First-principles data

When an isolated In adatom at a close-packed step edge of Cu(100) is calculated with transition-state theory on r2SCAN+rVV10 (remark: this method missed its lab check on barriers), the adatom jump rate per path on the terrace at 25 °C is 6.1e+07 s⁻¹, the adatom jump rate per path on the terrace at 100 °C is 5e+08 s⁻¹, the adatom jump rate per path on the terrace at 250 °C is 5.4e+09 s⁻¹ and the adatom jump rate per path on the terrace at 400 °C is 2e+10 s⁻¹.